formula  symmetry  system  theory  remark  result
AlN  P6₃mc  ordered alloy with Sc substituting for 1 of 6 Al atoms, wurtzite structure, neutral Al5ScN6 cell of symmetry P31m, in tension along [0001], other stresses relaxed  DFT-r2SCAN  -  transverse strain perpendicular to the loading direction and to [21̄1̄0] at 15% tensile strain -2.1 %; transverse strain perpendicular to the loading direction and to [21̄1̄0] at 16% tensile strain -2.2 %; transverse strain perpendicular to the loading direction and to [21̄1̄0] at 17.5% tensile strain -2.2 %
RuAl  Pm3̄m  in tension along [221], other stresses relaxed  DFT-r2SCAN  run without spin, though a magnetic state lies lower at the highest stress  transverse strain perpendicular to the loading direction and to [11̄0] at 1% tensile strain -0.3 %; transverse strain perpendicular to the loading direction and to [11̄0] at 2.5% tensile strain -0.8 %; transverse strain perpendicular to the loading direction and to [11̄0] at 5% tensile strain -1.6 %; transverse strain perpendicular to the loading direction and to [11̄0] at 7.5% tensile strain -2.3 %; transverse strain perpendicular to the loading direction and to [11̄0] at 10% tensile strain -2.9 %; transverse strain perpendicular to the loading direction and to [11̄0] at 12.5% tensile strain -3.5 %
CdTe  F4̄3m  in tension along [100], other stresses relaxed  DFT-r2SCAN  -  transverse strain perpendicular to the loading direction and to [010] at 30% tensile strain -8.7 %